{"compound": "(0001)-oriented beta-Si3N4 with surface concentrations of 6.0 NH2/nm2 and 6.0 NH/nm2", "system": "reaction N-H* + N-Sn(NMe2)3* → (N)2Sn(NMe2)2* + HNMe2 (later ligand exchange; following N-H* + Sn(NMe2)4 → N-Sn(NMe2)3* + HNMe2; the grafted Sn is bonded to one NH of the surface), periodic cell with a 1.50 nm² cross section", "method": "r²SCAN+rVV10", "remark": "not checked against measurements", "reaction energy to the separated products, at the best site found [eV]": 0.41}
{"compound": "reaction Al(CH3CH(CH2)CH3)(acac)* → Al(acac)* + CH3CH(CH2)CH3* on Al-terminated Ni2Al3(10-11)", "system": "acac: acetylacetonate", "method": "RPBE//rev-vdW-DF2", "remark": "this method puts whole depositions too far uphill", "energy change of the surface reaction, each species adsorbed on its own [eV]": 0.22}
{"compound": "(110) surface of germanium with one H atop every top-layer Ge atom", "system": "etch step (*Ge)(*GeH)GeBr2 + Br(g) → (*GeH)GeBr3 + *Ge• (Br• breaking the Ge-Ge back bond; once the site has reacted with 1 HBr), lateral cell area of 1.36 nm²", "method": "rev-vdW-DF2//r²SCAN+rVV10", "remark": "not checked against measurements; without the halogen atom's spin-orbit coupling", "reaction energy from the separated reactants to the product [eV]": -2.39}
{"compound": "the reaction Ru(tmm)(CO)3* → Ru(CO)3* + tmm* on Al/Ru-terminated RuAl(110)", "system": "tmm: trimethylenemethane", "method": "optB88-vdW//rev-vdW-DF2", "remark": "this method puts whole depositions too far uphill; a pose with a barely broken bond is lower", "energy change of the surface reaction, each species adsorbed on its own [eV]": -0.96}
{"compound": "NiAl(100), Al-terminated: cyclo[CCHCHCHCH]* → CHCHCHCCH*", "method": "r²SCAN+rVV10//rev-vdW-DF2", "remark": "not checked against measurements", "energy change of the surface reaction, each species adsorbed on its own [eV]": -0.09}
{"compound": "α-cristobalite SiO2(101) with a single-silanol surface concentration of 4.9 × 10¹⁴ cm⁻²", "system": "reaction O-Hf(C5H5)(NMe2)2* + O → O-HfO(C5H5)(NMe2)* + NMe2 (ligand's substitution by a radical; following O-H* + HfCp(NMe2)3 → O-Hf(C5H5)(NMe2)2* + HNMe2; the grafted Hf is bonded to one O of the surface), periodic cell with a 1.63 nm² cross section", "method": "rev-vdW-DF2//r²SCAN+rVV10", "remark": "not checked against measurements", "ΔE_rxn (separated reactants → separated products) [eV]": -2.56}
{"compound": "the reaction SiH2CH3* → CH3* + SiH2* on Si-terminated ZrSi2(021) (axes c < a < b)", "method": "optB88-vdW//rev-vdW-DF2", "remark": "not checked against measurements", "energy change of the surface reaction, each species adsorbed on its own [eV]": -0.10}
{"compound": "LaF3(0001)", "system": "ligand transfer F* + AlCl(CH3)2 → Cl* + AlF(CH3)2, which hands Cl to a top La atom (originally bonded to 9 F; already with 1 Cl in place of as many F), lateral cell area of 1.33 nm²", "method": "rev-vdW-DF2//r²SCAN+rVV10", "remark": "not checked against measurements; other bonds change too; the ligand ends on another atom", "ΔE_rxn (separated reactants → separated products) [eV]": -0.33}